Calculated properties

compound & case & theory & remark & result \\
\hline
film of tetragonal BaO$_{2}$ (001) on cubic CdSe (100) & - & r2SCAN+rVV10 & - & W$_{sep}$ 0.45 J m⁻²; d$_{min}$ (film–substrate) 2.40 Å; interfacial dipole -0.96 eV \\
substitutional B on the Si site at the type-A CoSi$_{2}$/Si(111) interface & 0.65×10¹⁴ per cm² & r2SCAN meta-GGA & another sort of site lies lower; a nearly equal site gives another shift; the Fermi level reaches a band edge; an idealized interface; this method failed its lab check & change in electron barrier height upon doping 0.20 eV \\